DFT results

When hcp Li (P63/mmc) (+2.4% biaxial strain in the (11-20) plane) is calculated with MEAM (force field), the energy relative to the unstrained cell is 1.738 meV/atom and the mean in-plane stress, positive in tension is 0.551 GPa.
We ran LAK on Li2O (Fm-3m) (-1% biaxial strain in the (111) plane) and found that its energy relative to the unstrained cell is 0.324 meV/atom and its mean in-plane stress, positive in tension is -1.375 GPa.
We ran rigid-ion Morse (force field) on ordered Mg0.25Zn0.75O (Amm2) (+1.5% strain applied along the [001] axis) and found that its energy relative to the unstrained cell is 0.930 meV/atom and its uniaxial stress, positive in tension is 1.642 GPa.
When ordered Zr0.25Ti0.75O2 (C222) ((100) plane strained biaxially by +2.4%) is calculated with GFN1-xTB (tight binding), the energy relative to the unstrained cell is 7.265 meV/atom and the mean in-plane stress, positive in tension is 4.370 GPa.
When Sc5Al3N8 (R-3m) (-4.5% uniaxial strain along [1-100]) is calculated with r²SCAN, the energy relative to the unstrained cell is 28.86 meV/atom and the uniaxial stress, positive in tension is -20.31 GPa.
When ordered HgS0.625Se0.375 (P3m1) (-0.8% strain applied along the [0001] axis) is calculated with PBEsol, the energy relative to the unstrained cell is 0.355 meV/atom and the uniaxial stress, positive in tension is -0.501 GPa.
We ran MACE-MPA-0 (machine-learned potential) on TiNbO4 (I-4m2) (-0.75% uniaxial strain along [100]) and found that its energy relative to the unstrained cell is 0.217 meV/atom and its uniaxial stress, positive in tension is -0.689 GPa.
We ran BKS (force field) on alpha-cristobalite SiO2 ((001) plane strained biaxially by +2.4%) and found that its energy relative to the unstrained cell is 3.451 meV/atom and its mean in-plane stress, positive in tension is 1.629 GPa.